Computed values

PET-MAD-S 1.6+D3(BJ) (machine-learned potential) predicts that strontium orthogermanate (Ama2) has a relative energy E_rel (reference: P21/c structure) of 62.95 meV/atom.